Crystal & System & Functional & Remark & Result \\
\hline
otherwise H-covered Si(001)-2×1 with its in-plane lattice constant strained by −1.5% & reaction Cl* + H* → HCl(g) (recombinative desorption) at neighbouring atoms of two dimers in one row (Si-Cl and Si-H), surface cell area 2.29 nm² & r2SCAN+rVV10 & - & ΔZPE of reaction (to separated products) -0.08 eV \\
Cl-terminated Ge(100)-(2×1), one Cl per dimer atom & etch step (*Ge)2(*GeCl)GeCl + Cl(g) → (*Ge)2GeCl2 + *GeCl• (Cl• breaking the Ge-Ge dimer bond), surface unit cell of 1.28 nm² & r2SCAN+rVV10 & without the halogen atom's spin-orbit coupling & zero-point energy correction to the reaction energy, from separated reactants to product 0.03 eV \\
β-Si3N4(0001) with 6.0 × 10^14 cm⁻² NH2 and 6.0 × 10^14 cm⁻² NH & etch step (*N)2(*NH)Si(NH2) + HF(g) + HF(g) → (*N)2(*NH)SiF + HF(g) + NH3(g) (HF replacing NH2, with a second HF as the proton's relay), surface unit cell of 1.50 nm² & r2SCAN+rVV10 & - & ΔZPE of reaction (separated reactants → separated products) 0.03 eV \\
Si4O5N2 with an amorphous structure & reaction Si-N + NH3 → Si-NH2 + H-N of one molecule with one Si-N bond, bond selected as typical, Si–N distance 1.71 Å, first shell of 4 N for the attacked Si and 3 Si for the leaving N, Si–N–Si angles involving the bond 113°, 129° & r2SCAN+rVV10 & a learned potential made the glass; other bonds change too; the attacked bond doesn't fully break & zero-point energy correction to the reaction energy (relative to the free gas and the empty glass) 0.19 eV \\
GaN(0001), with three Cl for every four top Ga atoms & etch step *GaCl2 + *N + HF(g) + HF(g) → *GaCl2-F + *N-H + HF(g) (HF splitting its H-F bond over GaCl2 and N, with a second HF as the proton's relay), surface unit cell of 1.05 nm² & r2SCAN+rVV10 & other bonds change too; the polar slab has an unscreened field; the product isn't quite the equation's & ΔZPE of reaction (separated reactants → separated products) 0.13 eV \\
bare α-quartz SiO2(0001), closed by siloxane bridges & reaction BCl3 → BCl2* + Cl* (dissociative adsorption), 1.44 nm² cell & r2SCAN+rVV10 & may be largely strain & zero-point correction to the reaction energy (from the separated reactants to the product) 0.03 eV \\
amorphous Si2N2O & reaction Si-N + HBr → Si-Br + H-N of one molecule with one Si-N bond, at one 1.72 Å bond picked for a low transition state, with the attacked Si bonded to 1 O and 3 N, and the leaving N to 3 Si at angles of 87° and 122° to the bond & r2SCAN+rVV10 & a learned potential made the glass; the attacked bond doesn't fully break & zero-point energy correction to the reaction energy (relative to the free gas and the empty glass) 0.16 eV \\
HfO2 with an amorphous structure & reaction Hf-O + HBr → Hf-Br + H-O of one molecule with one Hf-O bond, one bond chosen for a low-lying TS, d(Hf–O) = 2.21 Å, ∠Hf–O–Hf = 93° and 122° from this bond, 7 O on the attacked Hf, 3 Hf on the leaving O & r2SCAN+rVV10 & a learned potential made the glass; other bonds change too; the molecule splits at another bond first; the attacked bond doesn't fully break & zero-point energy correction to the reaction energy (relative to the free gas and the empty glass) 0.16 eV \\
Nb(110) whose terrace holds 3.3 F atoms per nm² & etch step *NbF3 + *F → NbF4(g) (the Nb is an adatom, and takes F from the terrace), surface unit cell of 1.23 nm² & r2SCAN+rVV10 & the initial surface has a lower form; the open-shell product is less sure & ΔZPE of reaction with the products at infinite separation -0.03 eV \\
Al2O3 with an amorphous structure & reaction Al-O + NH3 → Al-NH2 + H-O of one molecule with one Al-O bond, one representative bond of length 1.91 Å between the attacked Al (bound to 5 O) and the departing O (bound to 4 Al, at 91°, 92° and 156° to the bond) & r2SCAN+rVV10 & a learned potential made the glass; other bonds change too; the attacked bond doesn't fully break & zero-point energy correction to the reaction energy (relative to the free gas and the empty glass) 0.14 eV \\
Mo(110) whose terrace holds 3.6 Cl atoms per nm² & etch step *MoCl + *Cl → MoCl2(g) (the Mo is an adatom, and takes Cl from the terrace), surface unit cell of 1.12 nm² & r2SCAN+rVV10 & the open-shell product is less sure & ΔZPE of reaction with the products at infinite separation -0.05 eV \\
clean Si(001)-2×1 & reaction Si3H8(g) → SiH(SiH3)2* + H* (dissociative adsorption) at neighbouring atoms of two dimers in one row (bare Ge and bare Ge), 2.36 nm² cell & r2SCAN+rVV10 & a state with two lone dangling bonds may have a lower, spin-polarized form & zero-point energy correction to the reaction energy from the separated reactants to the product 0.01 eV \\